| Formula | Symmetry | Theory | Result |
|---|---|---|---|
| Be1 Br4 Cs1 K1 | P2_1/m | r²SCAN+rVV10 | hole mass (along b) 0.86 m_e; hole mass (along a) 4.3 m_e; hole mass (normal to the ab plane) 16 m_e |
| C1 Cl2 Lu2 | R-3m | r²SCAN+rVV10 | hole mass (in the ab plane) 1.6 m_e; hole mass (along c) 41 m_e |
| C11H16ClN3O6S2 | P-1 | r²SCAN+rVV10 | hole mass (along [1−10]) 6.8 m_e |
| Be2 F5 Na1 | C2 | r2SCAN | hole mass (at 5° from c) 3.3 m_e; hole mass (along b) 5.7 m_e |
| K1 O8 P3 | P-3 | r2SCAN | hole mass (in the ab plane) 3.6 m_e; hole mass (along c) 2.8 m_e |
| Br3 Li1 Na1 Tl1 | P2_1/m | r²SCAN+rVV10 | hole mass (at 3° from a) 0.77 m_e; hole mass (along b) 2.7 m_e; hole mass (at 3° from the normal to the ab plane) 16 m_e |
| Cu1 Mg1 O12 P3 Ti1 | R3c | r2SCAN | hole mass (in the ab plane) 2.0 m_e; hole mass (along c) 13 m_e |
| PSI | P212121 | r²SCAN+rVV10 | hole mass (along c) 1.2 m_e; hole mass (along b) 1.5 m_e; hole mass (along a) 2.5 m_e |
| B1 F5 Ni1 | C2/c | r²SCAN+U | hole mass (along c) 1.5 m_e |
| Fr5 O6 Re1 | C2/m | r2SCAN | hole mass (at 4° from [101]) 3.1 m_e; hole mass (at 6° from [10−1]) 14 m_e; hole mass (along b) 18 m_e |
| Hg2 K3 O6 Sb1 | C2/m | r2SCAN | hole mass (along a) 1.4 m_e; hole mass (along b) 2.8 m_e; hole mass (normal to the ab plane) 4.2 m_e |
| F6 K2 Sn1 Zn1 | R-3 | r2SCAN | hole mass (in the ab plane) 1.3 m_e; hole mass (along c) 1.4 m_e |
| Mg1 Na1 P1 | P4/nmm | r2SCAN | hole mass (in the ab plane) 0.59 m_e; hole mass (along c) 3.4 m_e |
| As2 Ba3 Bi1 Na3 | P-62m | r²SCAN+rVV10 | hole mass (in the ab plane) 1.4 m_e; hole mass (along c) 0.25 m_e |
| BaSnH2Cl8 | P-1 | r²SCAN+rVV10 | hole mass (at 10° from [1−10]) 1.7 m_e; hole mass (at 14° from [110]) 3.8 m_e; hole mass (at 4° from the normal to the ab plane) 21 m_e |
| monazite-type praseodymium(III) phosphate | - | r2SCAN | hole mass (along b) 2.4 m_e; hole mass (at 5° from the normal to the ab plane) 7.3 m_e; hole mass (at 5° from a) 8.6 m_e |
| Ag1 Cl4 Cs1 Na2 | Cmcm | r²SCAN+rVV10 | hole mass (along a) 2.1 m_e; hole mass (along c) 2.5 m_e |
| Ac1 Cl1 Ge1 Mg1 | R-3m | r²SCAN+rVV10 | hole mass (in the ab plane) 1.5 m_e; hole mass (along c) 4.9 m_e |
| Li2 O4 Sr1 Ti1 | P3_121 | r2SCAN | hole mass (in the ab plane) 8.3 m_e; hole mass (along c) 21 m_e |
| F6 Na1 Sn1 Tl1 | P312 | r2SCAN | hole mass (in the ab plane) 1.9 m_e; hole mass (along c) 1.5 m_e |
| B3 H11 Li1 N1 | Cc | r²SCAN+rVV10 | hole mass (along b) 5.0 m_e; hole mass (at 4° from [101]) 5.3 m_e; hole mass (along [10−1]) 11 m_e |
| Cs3 I1 O5 | Cmcm | r2SCAN | hole mass (along c) 9.9 m_e |
| CaPu2Se4 | I-42d | r2SCAN | hole mass (in the ab plane) 7.5 m_e; hole mass (along c) 9.2 m_e |
| In1 Se3 Si1 | P-31m | r²SCAN+rVV10 | hole mass (in the ab plane) 1.6 m_e; hole mass (along c) 0.48 m_e |
| cobaltous carbonate | Cmcm | r²SCAN+U | hole mass (along c) 6.3 m_e; hole mass (along a) 6.4 m_e; hole mass (along b) 20 m_e |
| Be1 F6 Na2 Rb1 | C2/c | r2SCAN | hole mass (at 6° from [101]) 33 m_e |
| Ba1 Ca1 N3 Re1 | P6_3/mmc | r2SCAN | hole mass (in the ab plane) 19 m_e; hole mass (along c) 0.31 m_e |
| Br6 Li1 Nb1 Rb1 | P-31c | r²SCAN+rVV10 | hole mass (in the ab plane) 11 m_e; hole mass (along c) 17 m_e |
| Cl4 K1 Na1 Tl2 | P2/m | r²SCAN+rVV10 | hole mass (normal to the ab plane) 0.75 m_e; hole mass (along b) 2.9 m_e; hole mass (along a) 3.0 m_e |
| Br4 H2 Tb1 Tm1 | P-6m2 | r²SCAN+rVV10 | hole mass (in the ab plane) 1.8 m_e; hole mass (along c) 1.1 m_e |
| F7 Pa1 Rb2 | C2/c | r2SCAN | hole mass (at 9° from c) 11 m_e; hole mass (at 9° from the normal to the bc plane) 34 m_e |
| B1 Bi1 O4 Sr1 | C2/m | r2SCAN | hole mass (along b) 1.4 m_e; hole mass (at 25° from [10−1]) 13 m_e |